- calcium sulfoaluminate (I-4): r2SCAN shear modulus 34.3 GPa, Young's modulus 89.5 GPa, Poisson ratio 0.30, density 2.55 g/cm³, hydrostatic bulk modulus 76.3 GPa, universal anisotropy index 0.45; vs expt.: Ca4Al6O12(SO4) (ye'elimite, I4132): density 2.61 g/cm³ (from unit cell, X-ray)
- Ba6Sn2NF (Fm-3m): r²SCAN+rVV10 electrons per atom (filled shells, Ba 5p) 6.0, band centre from the Fermi level (filled shells, Ba 5p) -14.24 eV, electrons per atom (filled shells, Sn 5s) 1.7, band centre from the Fermi level (filled shells, Sn 5s) -6.44 eV, electrons per atom (filled shells, Sn 5p) 4.2, band centre from the Fermi level (filled shells, Sn 5p) -1.11 eV